Calculated properties

According to r2SCAN, Cu3PtO6 in R3 has a K/G of 3.09, a longitudinal speed of sound of 6.04 km s⁻¹, a transverse sound velocity of 2.87 km s⁻¹, a Debye sound velocity vD of 3.23 km s⁻¹, a θD of 446 K and a glass limit of κ_lat of 1.4 W/(m·K).